Calculated properties

## columbium (Nb) (space group Im-3m, cubic)
rev-vdW-DF2 results
R at 589 nm: 56.12 %
589 nm refractive index: 3.280
extinction coefficient at 589 nm: 3.403
193 nm refractive index: 0.699
extinction coefficient at 193 nm: 2.750
experiment: refractive index 2.36 (at 751 nm)